Relaxed structures from a DFT study of Pt on Ge's site in GeO2 (P42/mnm)

They can include metastable forms and reference structures, such as a clean host or a free molecule. Learned potentials proposed many of the starting structures, and made any amorphous part.

A periodic cell (Ge47O96Pt, charge +1, net moment 1 μB), relaxed in HSE06:
144
Lattice="0 8.8155 8.5845 8.8155 0 -8.5845 0 8.8155 -8.5845" pbc="T T T"
O 7.466 7.465 -14.303
Ge 6.609 6.612 -12.877
O 5.262 7.966 -12.88
O 7.959 9.672 -12.869
Ge 4.432 8.841 -11.451
Ge 8.79 13.199 -11.451
Ge 8.813 4.406 -11.442
O 7.455 7.465 -11.442
Ge 8.814 8.817 -11.44
O 5.761 10.17 -11.443
O 7.461 11.87 -11.443
O 7.954 5.257 -10.014
Ge 6.612 6.608 -10.014
O 5.24 7.951 -10.014
O 3.542 9.649 -10.014
O 7.958 9.673 -10.014
Ge 6.611 11.02 -10.014
O 5.264 12.367 -10.014
O 7.982 14.089 -10.014
O 7.461 3.055 -8.586
Ge 8.813 4.406 -8.585
O 5.743 5.757 -8.584
O 7.455 7.465 -8.585
Ge 4.432 8.841 -8.577
Ge 8.814 8.817 -8.588
O 1.348 10.152 -8.584
O 5.761 10.17 -8.584
O 3.056 11.864 -8.585
O 7.461 11.87 -8.584
Ge 8.79 13.199 -8.577
O 5.767 14.575 -8.585
O 7.479 16.283 -8.584
Ge 8.792 0.023 -8.549
Ge 4.43 4.386 -8.549
O 3.068 7.477 -8.505
Ge 6.611 2.204 -7.15
O 7.955 5.258 -7.158
Ge 6.609 6.612 -7.151
O 7.959 9.672 -7.159
Ge 2.204 11.018 -7.151
O 5.263 12.368 -7.159
Ge 6.613 15.427 -7.151
O 7.955 0.861 -7.136
O 5.267 3.548 -7.136
O 3.557 5.258 -7.139
Ge 2.204 6.612 -7.084
O 0.849 7.966 -7.139
O 5.262 7.966 -7.148
O 3.557 9.671 -7.148
Ge 6.611 11.02 -7.146
O 7.96 14.074 -7.148
O 5.758 1.352 -5.721
O 3.056 3.059 -5.719
O 7.464 3.057 -5.721
Ge 4.406 4.409 -5.705
Ge 8.809 4.403 -5.729
O 1.347 5.756 -5.691
O 5.756 5.759 -5.719
O 3.06 7.468 -5.691
O 7.466 7.465 -5.724
Ge 0.001 8.815 -5.705
Ge 4.413 8.821 -5.714
O 1.351 10.165 -5.719
O 5.758 10.167 -5.722
O 3.056 11.875 -5.724
O 7.464 11.873 -5.722
Ge 4.406 13.225 -5.738
Ge 8.81 13.218 -5.714
O 5.756 14.575 -5.724
O 3.557 0.855 -4.295
Ge 2.204 2.203 -4.292
Ge 6.611 2.204 -4.297
O 5.263 3.552 -4.284
O 3.555 5.261 -4.278
O 7.96 5.258 -4.295
Ge 2.203 6.612 -4.264
Ge 6.613 6.612 -4.292
O 0.852 7.963 -4.278
O 5.267 7.967 -4.285
O 3.558 9.676 -4.285
O 7.955 9.676 -4.307
Ge 2.203 11.021 -4.292
Ge 6.611 11.02 -4.293
O 0.849 12.369 -4.295
O 5.267 12.363 -4.307
O 3.557 14.074 -4.304
O 7.955 14.073 -4.285
O 3.056 3.048 -2.858
Ge 4.409 4.407 -2.855
O 1.348 5.756 -2.85
O 5.767 5.759 -2.858
O 3.059 7.468 -2.85
O 7.479 7.467 -2.859
Ge 4.409 8.818 -2.858
Ge 8.792 8.839 -2.894
O 1.35 10.176 -2.858
O 5.761 10.17 -2.857
O 3.058 11.888 -2.859
O 7.461 11.87 -2.857
Ge 4.43 13.201 -2.894
O 1.339 14.563 -2.938
O 5.743 14.573 -2.859
O 3.068 16.292 -2.938
Ge 2.199 2.205 -1.429
O 0.848 3.548 -1.429
O 3.557 5.259 -1.429
Ge 2.203 6.612 -1.429
Ge 6.61 6.616 -1.429
O 0.85 7.965 -1.429
O 5.268 7.967 -1.429
O 3.558 9.677 -1.429
O 7.974 9.657 -1.429
Ge 2.207 11.019 -1.429
Ge 6.611 11.02 -1.429
O 0.864 12.391 -1.429
O 5.249 12.382 -1.429
O 3.554 14.077 -1.429
Pt 2.203 15.428 -1.429
O 0.852 16.778 -1.429
Ge 4.409 4.407 -0.003
O 1.348 5.756 -0.008
O 3.059 7.468 -0.008
Ge 4.409 8.818 -0.001
O 1.35 10.176 -0.001
O 5.761 10.17 -0.001
O 3.058 11.888 0.001
O 1.339 14.563 0.079
O 0.849 3.548 1.427
O 3.555 5.261 1.42
Ge 2.203 6.612 1.406
O 0.852 7.963 1.42
O 5.267 7.966 1.427
O 3.558 9.676 1.427
Ge 2.203 11.021 1.434
O 0.85 12.369 1.437
O 1.347 5.756 2.832
O 3.059 7.468 2.833
Ge 0.001 8.815 2.847
Ge 4.413 8.821 2.855
O 1.351 10.165 2.86
Ge 2.203 6.612 4.226
O 0.849 7.966 4.28
O 0.849 12.364 4.299
O 1.348 10.151 5.725

A periodic cell (Ge47O96Pt), relaxed in HSE06:
144
Lattice="0 8.8155 8.5845 8.8155 0 -8.5845 0 8.8155 -8.5845" pbc="T T T"
O 7.466 7.465 -14.306
Ge 8.814 8.816 -14.3
O 7.959 5.261 -12.873
Ge 6.611 6.614 -12.877
O 5.271 7.971 -12.886
O 7.96 9.671 -12.874
Ge 4.413 8.822 -11.453
Ge 8.809 13.218 -11.453
Ge 8.812 4.406 -11.444
O 7.46 7.468 -11.443
Ge 8.814 8.817 -11.443
O 5.758 10.167 -11.444
O 7.464 11.873 -11.444
O 7.959 5.26 -10.015
Ge 6.607 6.61 -10.015
O 5.244 7.953 -10.015
O 3.544 9.653 -10.015
O 7.959 9.672 -10.015
Ge 6.611 11.02 -10.015
O 5.263 12.368 -10.015
O 7.978 14.087 -10.015
Ge 8.802 0.014 -8.57
O 7.464 3.058 -8.583
Ge 4.42 4.396 -8.57
Ge 8.812 4.406 -8.586
O 5.759 5.756 -8.58
O 7.46 7.468 -8.587
Ge 4.413 8.822 -8.576
Ge 8.814 8.817 -8.587
O 5.758 10.167 -8.586
O 3.059 11.869 -8.587
O 7.464 11.873 -8.586
Ge 8.809 13.218 -8.576
O 5.762 14.572 -8.587
O 3.075 7.484 -8.488
Ge 6.611 2.205 -7.153
O 7.959 5.261 -7.157
Ge 6.611 6.614 -7.152
O 7.96 9.672 -7.156
Ge 2.205 11.02 -7.152
Ge 6.611 11.02 -7.151
O 5.262 12.369 -7.156
Ge 6.611 15.426 -7.152
O 7.955 0.86 -7.146
O 5.266 3.549 -7.146
O 3.561 5.255 -7.141
Ge 2.203 6.612 -7.103
O 0.845 7.97 -7.141
O 5.271 7.971 -7.144
O 3.562 9.68 -7.144
O 7.951 14.069 -7.144
O 5.759 1.352 -5.724
O 3.056 3.059 -5.721
O 7.463 3.057 -5.724
Ge 4.407 4.408 -5.716
Ge 8.811 4.404 -5.729
O 1.348 5.757 -5.695
O 5.756 5.76 -5.721
O 3.059 7.468 -5.695
O 7.466 7.465 -5.724
Ge 4.411 8.82 -5.717
Ge 8.815 8.816 -5.729
O 1.351 10.165 -5.721
O 5.759 10.168 -5.722
O 3.056 11.875 -5.724
O 7.463 11.872 -5.722
Ge 4.407 13.224 -5.729
Ge 8.811 13.22 -5.717
O 5.756 14.575 -5.724
O 3.562 0.865 -4.301
Ge 2.205 2.205 -4.293
Ge 6.611 2.205 -4.294
O 0.852 3.553 -4.288
O 5.262 3.553 -4.289
O 3.555 5.261 -4.283
O 7.951 5.253 -4.301
Ge 2.203 6.612 -4.272
Ge 6.611 6.61 -4.293
O 0.851 7.964 -4.283
O 5.263 7.964 -4.288
O 3.555 9.672 -4.288
O 7.955 9.676 -4.299
Ge 2.202 11.02 -4.293
Ge 6.611 11.02 -4.292
O 0.845 12.36 -4.301
O 5.267 12.365 -4.299
O 3.561 14.07 -4.305
O 1.332 14.556 -2.957
O 3.075 16.299 -2.957
O 3.059 3.054 -2.858
Ge 4.408 4.407 -2.858
O 1.348 5.758 -2.853
O 5.762 5.757 -2.858
O 3.058 7.467 -2.853
O 7.463 7.468 -2.866
Ge 4.41 8.819 -2.859
Ge 8.802 8.829 -2.876
O 1.347 10.171 -2.858
O 5.758 10.167 -2.862
O 3.059 11.872 -2.865
O 7.464 11.873 -2.862
Ge 4.42 13.211 -2.876
O 5.759 14.572 -2.865
Ge 2.201 2.2 -1.43
O 0.851 3.552 -1.43
O 3.555 5.261 -1.43
Ge 2.203 6.612 -1.43
Ge 6.615 6.614 -1.43
O 0.852 7.964 -1.43
O 5.263 7.964 -1.43
O 3.555 9.672 -1.43
O 7.955 9.676 -1.43
Ge 2.205 11.024 -1.43
Ge 6.611 11.02 -1.43
O 0.863 12.387 -1.43
O 5.267 12.364 -1.43
O 3.59 14.041 -1.43
Pt 2.203 15.428 -1.43
O 0.816 16.815 -1.43
O 1.347 1.353 0.005
Ge 4.408 4.407 -0.002
O 1.348 5.758 -0.007
O 3.058 7.467 -0.007
O 7.463 7.468 0.005
Ge 4.41 8.819 -0.001
O 1.347 10.171 -0.002
O 5.758 10.167 0.001
O 3.059 11.872 0.005
O 1.332 14.556 0.096
O 0.852 3.553 1.428
O 3.555 5.26 1.422
Ge 2.203 6.612 1.412
O 0.851 7.964 1.422
O 5.263 7.964 1.427
O 3.555 9.672 1.427
Ge 2.201 11.02 1.432
O 0.844 12.36 1.44
O 1.348 5.757 2.834
O 3.059 7.468 2.834
Ge 4.411 8.82 2.856
O 1.351 10.165 2.86
Ge 2.203 6.612 4.242
O 0.845 7.97 4.28
O 1.347 10.168 5.719

A periodic cell (Ge47O96Pt, charge +1, net moment 1 μB), relaxed in DD-r2SCAN (24.9% exact exchange):
144
Lattice="0 8.7384 8.5328 8.7384 0 -8.5328 0 8.7384 -8.5328" pbc="T T T"
O 7.404 7.402 -14.217
Ge 6.552 6.555 -12.799
O 5.219 7.894 -12.803
O 7.887 9.589 -12.791
Ge 8.736 4.367 -11.373
O 7.392 7.403 -11.373
Ge 8.736 8.74 -11.371
Ge 4.393 8.763 -11.382
O 5.708 10.078 -11.374
O 7.398 11.768 -11.374
Ge 8.714 13.084 -11.383
O 7.882 5.213 -9.953
Ge 6.554 6.551 -9.953
O 5.196 7.878 -9.953
O 3.508 9.566 -9.953
O 7.886 9.591 -9.953
Ge 6.553 10.923 -9.953
O 5.221 12.256 -9.953
O 7.911 13.969 -9.953
Ge 8.713 0.025 -8.497
O 7.399 3.031 -8.533
Ge 4.393 4.345 -8.497
Ge 8.736 4.367 -8.534
O 5.69 5.704 -8.532
O 7.392 7.403 -8.534
Ge 8.736 8.74 -8.536
Ge 4.393 8.763 -8.524
O 1.334 10.06 -8.532
O 5.708 10.078 -8.533
O 3.032 11.763 -8.534
O 7.398 11.768 -8.533
Ge 8.714 13.084 -8.524
O 5.714 14.444 -8.534
O 7.416 16.143 -8.532
O 3.045 7.415 -8.45
O 7.882 0.856 -7.092
Ge 6.553 2.185 -7.107
O 5.224 3.514 -7.092
O 3.524 5.215 -7.096
O 7.882 5.214 -7.115
Ge 6.552 6.555 -7.107
O 0.844 7.894 -7.096
O 5.22 7.894 -7.104
O 3.524 9.59 -7.104
O 7.887 9.589 -7.116
Ge 2.185 10.922 -7.107
Ge 6.553 10.923 -7.103
O 5.219 12.257 -7.116
O 7.887 13.953 -7.104
Ge 6.555 15.292 -7.107
Ge 2.184 6.555 -7.04
O 5.705 1.337 -5.687
O 3.032 3.035 -5.685
O 7.401 3.033 -5.687
Ge 4.367 4.371 -5.671
Ge 8.733 4.364 -5.695
O 1.333 5.703 -5.656
O 5.703 5.706 -5.685
O 3.036 7.406 -5.656
O 7.404 7.402 -5.689
Ge 0.001 8.737 -5.671
Ge 4.374 8.744 -5.679
O 1.336 10.073 -5.685
O 5.705 10.076 -5.687
O 3.032 11.774 -5.689
O 7.401 11.771 -5.688
Ge 4.367 13.109 -5.703
Ge 8.733 13.103 -5.679
O 5.703 14.445 -5.69
O 3.524 0.851 -4.27
Ge 2.185 2.184 -4.267
Ge 6.553 2.185 -4.271
O 5.219 3.519 -4.258
O 3.521 5.218 -4.252
O 7.887 5.214 -4.27
Ge 6.555 6.554 -4.267
O 0.847 7.891 -4.252
O 5.224 7.894 -4.259
O 3.524 9.594 -4.259
O 7.882 9.594 -4.282
Ge 2.184 10.925 -4.267
Ge 6.553 10.923 -4.267
O 0.844 12.257 -4.27
O 5.224 12.253 -4.282
O 3.524 13.953 -4.278
O 7.883 13.953 -4.259
Ge 2.184 6.554 -4.238
Ge 8.713 8.763 -2.877
Ge 4.393 13.083 -2.877
O 1.323 14.432 -2.924
O 3.045 16.153 -2.924
O 3.032 3.024 -2.84
Ge 4.37 4.368 -2.838
O 1.333 5.703 -2.833
O 5.714 5.706 -2.84
O 3.035 7.405 -2.833
O 7.416 7.405 -2.842
Ge 4.371 8.741 -2.84
O 1.336 10.084 -2.84
O 5.708 10.078 -2.841
O 3.034 11.787 -2.842
O 7.399 11.769 -2.841
O 5.69 14.442 -2.842
Ge 2.181 2.186 -1.421
O 0.843 3.514 -1.421
O 3.523 5.216 -1.421
Ge 2.184 6.554 -1.421
Ge 6.553 6.558 -1.421
O 0.845 7.893 -1.421
O 5.225 7.895 -1.421
O 3.525 9.595 -1.421
O 7.899 9.577 -1.421
Ge 2.188 10.923 -1.421
Ge 6.553 10.923 -1.421
O 0.86 12.281 -1.421
O 5.207 12.269 -1.421
O 3.524 13.952 -1.421
Pt 2.184 15.293 -1.421
O 0.844 16.633 -1.421
Ge 4.37 4.368 -0.003
O 1.333 5.703 -0.008
O 3.035 7.405 -0.008
Ge 4.371 8.741 -0.001
O 1.336 10.085 -0.001
O 5.708 10.078 0
O 3.034 11.787 0.001
O 1.323 14.432 0.083
O 0.844 3.514 1.418
O 3.521 5.218 1.411
Ge 2.184 6.554 1.397
O 0.847 7.891 1.411
O 5.224 7.894 1.418
O 3.524 9.594 1.418
Ge 2.184 10.925 1.425
O 0.844 12.257 1.428
O 1.332 5.703 2.815
O 3.036 7.406 2.815
Ge 0.001 8.737 2.829
Ge 4.374 8.744 2.838
O 1.336 10.073 2.843
Ge 2.184 6.554 4.199
O 0.844 7.894 4.255
O 0.844 12.253 4.273
O 1.334 10.06 5.691

A periodic cell (Ge47O96Pt), relaxed in DD-r2SCAN (24.9% exact exchange):
144
Lattice="0 8.7384 8.5328 8.7384 0 -8.5328 0 8.7384 -8.5328" pbc="T T T"
O 7.404 7.402 -14.219
O 7.888 5.217 -12.795
Ge 6.554 6.556 -12.8
O 5.229 7.899 -12.808
O 7.888 9.589 -12.796
Ge 8.735 4.367 -11.375
O 7.398 7.405 -11.373
Ge 4.376 8.746 -11.384
Ge 8.737 8.74 -11.374
O 5.706 10.075 -11.375
O 7.401 11.771 -11.375
Ge 8.731 13.101 -11.384
O 7.887 5.217 -9.954
Ge 6.549 6.552 -9.954
O 5.2 7.879 -9.954
O 3.51 9.57 -9.954
O 7.887 9.59 -9.954
Ge 6.554 10.923 -9.954
O 5.22 12.257 -9.954
O 7.907 13.967 -9.954
Ge 8.724 0.015 -8.517
O 7.402 3.033 -8.53
Ge 4.383 4.355 -8.517
Ge 8.735 4.367 -8.534
O 5.707 5.703 -8.527
O 7.398 7.405 -8.535
Ge 4.376 8.746 -8.524
Ge 8.737 8.74 -8.535
O 5.706 10.075 -8.534
O 3.036 11.767 -8.535
O 7.401 11.771 -8.534
Ge 8.731 13.101 -8.524
O 5.709 14.441 -8.535
O 3.052 7.422 -8.434
O 7.884 0.855 -7.102
Ge 6.554 2.185 -7.109
O 5.223 3.515 -7.102
O 3.528 5.211 -7.098
O 7.888 5.217 -7.113
Ge 2.184 6.554 -7.059
Ge 6.554 6.556 -7.109
O 0.841 7.897 -7.098
O 5.229 7.899 -7.1
O 3.529 9.599 -7.1
O 7.888 9.589 -7.113
Ge 2.186 10.924 -7.109
Ge 6.554 10.923 -7.108
O 5.219 12.258 -7.113
O 7.878 13.948 -7.1
Ge 6.553 15.291 -7.109
O 5.706 1.338 -5.689
O 3.032 3.035 -5.686
O 7.401 3.032 -5.689
Ge 4.369 4.37 -5.681
Ge 8.734 4.366 -5.694
O 1.334 5.703 -5.66
O 5.704 5.706 -5.686
O 3.035 7.405 -5.66
O 7.404 7.402 -5.689
Ge 0 8.739 -5.681
Ge 4.373 8.743 -5.682
O 1.337 10.073 -5.686
O 5.706 10.076 -5.687
O 3.032 11.773 -5.689
O 7.401 11.771 -5.687
Ge 4.369 13.108 -5.694
Ge 8.734 13.104 -5.682
O 5.704 14.445 -5.689
O 3.529 0.86 -4.275
Ge 2.186 2.185 -4.267
Ge 6.554 2.185 -4.268
O 0.848 3.519 -4.262
O 5.219 3.519 -4.263
O 3.522 5.217 -4.257
O 7.878 5.209 -4.275
Ge 6.553 6.552 -4.267
O 0.847 7.891 -4.257
O 5.219 7.891 -4.262
O 3.521 9.589 -4.262
O 7.884 9.593 -4.274
Ge 2.183 10.923 -4.267
Ge 6.554 10.923 -4.266
O 0.84 12.248 -4.275
O 5.223 12.253 -4.274
O 3.528 13.949 -4.278
Ge 2.184 6.554 -4.246
Ge 8.724 8.753 -2.858
Ge 4.383 13.093 -2.858
O 1.316 14.424 -2.942
O 3.052 16.16 -2.942
O 3.036 3.029 -2.841
Ge 4.37 4.368 -2.841
O 1.334 5.704 -2.836
O 5.709 5.703 -2.841
O 3.034 7.404 -2.836
O 7.4 7.405 -2.848
Ge 4.372 8.741 -2.842
O 1.333 10.079 -2.841
O 5.705 10.075 -2.846
O 3.036 11.769 -2.848
O 7.402 11.772 -2.846
O 5.708 14.441 -2.848
Ge 2.182 2.181 -1.421
O 0.847 3.518 -1.421
O 3.522 5.217 -1.421
Ge 2.184 6.554 -1.421
Ge 6.558 6.556 -1.421
O 0.847 7.891 -1.421
O 5.22 7.891 -1.421
O 3.522 9.59 -1.421
O 7.881 9.596 -1.421
Ge 2.187 10.927 -1.421
Ge 6.554 10.923 -1.421
O 0.859 12.276 -1.421
O 5.226 12.251 -1.421
O 3.563 13.914 -1.421
Pt 2.184 15.292 -1.421
O 0.806 16.671 -1.421
O 1.333 1.339 0.005
Ge 4.37 4.368 -0.002
O 1.334 5.704 -0.007
O 3.034 7.404 -0.007
O 7.4 7.405 0.005
Ge 4.372 8.741 -0.001
O 1.333 10.079 -0.002
O 5.705 10.075 0.003
O 3.036 11.769 0.006
O 1.316 14.424 0.099
O 0.848 3.519 1.419
O 3.522 5.217 1.414
Ge 2.184 6.554 1.403
O 0.847 7.891 1.414
O 5.219 7.891 1.419
O 3.521 9.589 1.419
Ge 2.183 10.923 1.424
O 0.84 12.248 1.432
O 1.334 5.703 2.817
O 3.035 7.405 2.817
Ge 0 8.739 2.838
Ge 4.373 8.743 2.839
O 1.337 10.073 2.844
Ge 2.184 6.554 4.216
O 0.841 7.897 4.255
O 1.333 10.077 5.684

A periodic cell (Ge47O96Pt, charge +1, net moment 1 μB), relaxed in r2SCAN:
144
Lattice="0 8.8232 8.6103 8.8232 0 -8.6103 0 8.8232 -8.6103" pbc="T T T"
O 7.474 7.473 -14.347
Ge 6.617 6.618 -12.915
O 5.269 7.972 -12.919
O 7.965 9.682 -12.908
Ge 8.82 4.409 -11.477
O 7.463 7.474 -11.476
Ge 4.436 8.849 -11.486
Ge 8.821 8.825 -11.474
O 5.765 10.178 -11.477
O 7.469 11.881 -11.477
Ge 8.797 13.21 -11.486
O 7.961 5.263 -10.044
Ge 6.618 6.613 -10.044
O 5.244 7.955 -10.044
O 3.543 9.657 -10.044
O 7.963 9.683 -10.044
Ge 6.617 11.029 -10.044
O 5.271 12.376 -10.044
O 7.989 14.104 -10.044
Ge 8.8 0.024 -8.578
O 7.47 3.059 -8.61
Ge 4.434 4.389 -8.578
Ge 8.82 4.409 -8.611
O 5.75 5.761 -8.608
O 7.463 7.474 -8.611
Ge 4.436 8.849 -8.602
Ge 8.821 8.825 -8.614
O 1.348 10.163 -8.608
O 5.765 10.178 -8.61
O 3.061 11.876 -8.611
O 7.469 11.881 -8.61
Ge 8.798 13.21 -8.602
O 5.771 14.585 -8.611
O 7.484 16.298 -8.608
O 3.075 7.488 -8.523
O 7.961 0.862 -7.158
Ge 6.617 2.206 -7.173
O 5.273 3.55 -7.158
O 3.559 5.264 -7.161
O 7.962 5.264 -7.179
Ge 6.617 6.618 -7.172
O 0.852 7.972 -7.161
O 5.269 7.972 -7.169
O 3.56 9.682 -7.169
O 7.965 9.682 -7.18
Ge 2.205 11.029 -7.172
Ge 6.617 11.03 -7.167
O 5.269 12.377 -7.18
O 7.965 14.087 -7.169
Ge 6.617 15.441 -7.172
Ge 2.205 6.618 -7.103
Ge 4.41 13.236 -5.754
O 5.762 1.352 -5.739
O 3.06 3.063 -5.736
O 7.472 3.061 -5.739
Ge 4.41 4.413 -5.724
Ge 8.817 4.407 -5.747
O 1.347 5.76 -5.707
O 5.76 5.763 -5.736
O 3.064 7.476 -5.707
O 7.474 7.473 -5.741
Ge 0 8.823 -5.724
Ge 4.416 8.829 -5.731
O 1.351 10.173 -5.736
O 5.762 10.175 -5.739
O 3.06 11.887 -5.741
O 7.472 11.884 -5.739
Ge 8.817 13.23 -5.731
O 5.76 14.587 -5.741
O 3.56 0.859 -4.309
Ge 2.205 2.206 -4.305
Ge 6.617 2.206 -4.311
O 5.269 3.554 -4.298
O 3.557 5.266 -4.291
O 7.965 5.263 -4.309
Ge 2.205 6.618 -4.276
Ge 6.617 6.618 -4.305
O 0.854 7.969 -4.291
O 5.272 7.972 -4.299
O 3.559 9.685 -4.299
O 7.961 9.685 -4.319
Ge 2.205 11.03 -4.305
Ge 6.617 11.029 -4.305
O 0.851 12.377 -4.309
O 5.273 12.374 -4.319
O 3.559 14.088 -4.317
O 7.961 14.087 -4.299
O 1.336 14.571 -2.955
O 3.075 16.311 -2.955
O 3.061 3.052 -2.866
Ge 4.413 4.41 -2.864
O 1.348 5.76 -2.859
O 5.771 5.762 -2.866
O 3.063 7.475 -2.859
O 7.484 7.475 -2.869
Ge 4.414 8.826 -2.866
Ge 8.8 8.847 -2.899
O 1.349 10.184 -2.866
O 5.764 10.177 -2.867
O 3.062 11.897 -2.869
O 7.47 11.882 -2.867
Ge 4.434 13.213 -2.899
O 5.75 14.584 -2.869
Ge 2.201 2.207 -1.434
O 0.85 3.55 -1.434
O 3.559 5.265 -1.434
Ge 2.205 6.618 -1.434
Ge 6.616 6.623 -1.434
O 0.852 7.971 -1.434
O 5.273 7.973 -1.434
O 3.56 9.686 -1.434
O 7.973 9.673 -1.434
Ge 2.21 11.029 -1.434
Ge 6.617 11.03 -1.434
O 0.868 12.402 -1.434
O 5.26 12.386 -1.434
O 3.571 14.075 -1.434
Pt 2.205 15.441 -1.434
O 0.839 16.807 -1.434
Ge 4.413 4.411 -0.003
O 1.348 5.76 -0.008
O 3.063 7.476 -0.008
Ge 4.414 8.826 -0.001
O 1.349 10.184 -0.001
O 5.764 10.177 0
O 3.062 11.896 0.002
O 1.335 14.571 0.088
O 0.851 3.551 1.431
O 3.557 5.267 1.424
Ge 2.205 6.618 1.409
O 0.854 7.969 1.424
O 5.272 7.972 1.431
O 3.559 9.685 1.431
Ge 2.205 11.03 1.438
O 0.851 12.377 1.442
O 1.347 5.76 2.84
O 3.064 7.476 2.839
Ge 0 8.823 2.856
Ge 4.417 8.829 2.864
O 1.351 10.172 2.869
Ge 2.205 6.618 4.236
O 0.852 7.971 4.294
O 0.851 12.374 4.312
O 1.348 10.163 5.741

A periodic cell (Ge47O96Pt), relaxed in r2SCAN:
144
Lattice="0 8.8232 8.6103 8.8232 0 -8.6103 0 8.8232 -8.6103" pbc="T T T"
O 7.474 7.472 -14.348
O 7.965 5.266 -12.911
Ge 6.617 6.62 -12.916
O 5.278 7.977 -12.925
O 7.966 9.681 -12.912
Ge 8.82 4.409 -11.478
O 7.468 7.476 -11.477
Ge 4.418 8.83 -11.488
Ge 8.822 8.825 -11.477
O 5.763 10.175 -11.478
O 7.472 11.884 -11.478
Ge 8.816 13.228 -11.488
O 7.965 5.266 -10.045
Ge 6.613 6.616 -10.045
O 5.249 7.957 -10.045
O 3.545 9.661 -10.045
O 7.965 9.681 -10.045
Ge 6.617 11.029 -10.045
O 5.269 12.377 -10.045
O 7.985 14.102 -10.045
Ge 8.809 0.014 -8.594
O 7.472 3.061 -8.608
Ge 4.426 4.398 -8.594
Ge 8.82 4.409 -8.611
O 5.764 5.76 -8.605
O 7.468 7.476 -8.613
Ge 4.418 8.83 -8.602
Ge 8.822 8.825 -8.612
O 5.763 10.175 -8.611
O 3.064 11.88 -8.613
O 7.472 11.884 -8.611
Ge 8.816 13.228 -8.602
O 5.767 14.583 -8.613
O 3.081 7.493 -8.507
O 7.961 0.862 -7.167
Ge 6.617 2.206 -7.174
O 5.273 3.55 -7.167
O 3.564 5.26 -7.161
O 7.965 5.266 -7.178
Ge 6.617 6.62 -7.173
O 0.847 7.976 -7.161
O 5.278 7.977 -7.165
O 3.565 9.69 -7.165
O 7.966 9.681 -7.177
Ge 2.207 11.03 -7.173
Ge 6.617 11.029 -7.172
O 5.269 12.378 -7.177
O 7.956 14.081 -7.165
Ge 6.617 15.439 -7.173
Ge 2.206 6.618 -7.122
O 5.763 1.352 -5.741
O 3.06 3.063 -5.738
O 7.471 3.06 -5.741
Ge 4.412 4.412 -5.733
Ge 8.819 4.408 -5.746
O 1.348 5.76 -5.711
O 5.761 5.763 -5.738
O 3.063 7.475 -5.711
O 7.474 7.472 -5.741
Ge 0 8.824 -5.732
Ge 4.416 8.828 -5.733
O 1.351 10.173 -5.738
O 5.763 10.175 -5.738
O 3.06 11.886 -5.741
O 7.471 11.883 -5.738
Ge 4.412 13.235 -5.747
Ge 8.819 13.231 -5.733
O 5.761 14.586 -5.741
O 3.565 0.867 -4.314
Ge 2.207 2.206 -4.306
Ge 6.617 2.206 -4.307
O 0.854 3.554 -4.301
O 5.269 3.555 -4.302
O 3.557 5.266 -4.295
O 7.956 5.258 -4.314
Ge 2.206 6.618 -4.284
Ge 6.617 6.616 -4.306
O 0.854 7.97 -4.295
O 5.269 7.969 -4.301
O 3.557 9.681 -4.301
O 7.961 9.685 -4.312
Ge 2.204 11.029 -4.306
Ge 6.617 11.029 -4.305
O 0.846 12.368 -4.314
O 5.273 12.373 -4.312
O 3.564 14.083 -4.318
O 1.33 14.565 -2.972
O 3.081 16.316 -2.972
O 3.064 3.057 -2.866
Ge 4.413 4.411 -2.867
O 1.349 5.761 -2.861
O 5.767 5.76 -2.866
O 3.062 7.474 -2.861
O 7.47 7.476 -2.874
Ge 4.414 8.827 -2.868
Ge 8.809 8.838 -2.885
O 1.347 10.179 -2.866
O 5.762 10.174 -2.871
O 3.064 11.882 -2.874
O 7.472 11.885 -2.871
Ge 4.426 13.221 -2.885
O 5.764 14.583 -2.874
Ge 2.203 2.202 -1.434
O 0.854 3.554 -1.434
O 3.557 5.266 -1.434
Ge 2.206 6.618 -1.434
Ge 6.622 6.62 -1.434
O 0.854 7.969 -1.434
O 5.27 7.97 -1.434
O 3.557 9.682 -1.434
O 7.96 9.687 -1.434
Ge 2.208 11.034 -1.434
Ge 6.617 11.029 -1.434
O 0.866 12.398 -1.434
O 5.274 12.372 -1.434
O 3.598 14.049 -1.434
Pt 2.206 15.441 -1.434
O 0.813 16.833 -1.434
O 1.348 1.353 0.006
Ge 4.413 4.411 -0.002
O 1.349 5.761 -0.007
O 3.062 7.474 -0.007
O 7.47 7.476 0.006
Ge 4.414 8.827 -0.001
O 1.347 10.179 -0.002
O 5.762 10.174 0.002
O 3.064 11.882 0.006
O 1.33 14.566 0.103
O 0.854 3.554 1.432
O 3.557 5.266 1.427
Ge 2.206 6.618 1.415
O 0.854 7.97 1.427
O 5.269 7.969 1.432
O 3.557 9.681 1.432
Ge 2.204 11.029 1.437
O 0.846 12.368 1.446
O 1.348 5.76 2.842
O 3.063 7.475 2.842
Ge 0 8.824 2.864
Ge 4.416 8.828 2.864
O 1.351 10.173 2.869
Ge 2.206 6.618 4.253
O 0.847 7.976 4.292
O 1.348 10.176 5.736
